Within DFT-r2SCAN, Cu1 F8 Nb1 in #13 (remark: the magnetic order is undecided) is found to have a largest atom-resolved magnetic moment of 1.21 Bohr magnetons, a magnetic polarization J of 0.18 T and an energy advantage of parallel spin alignment over the best alternative arrangement of 0.0 meV per magnetic atom.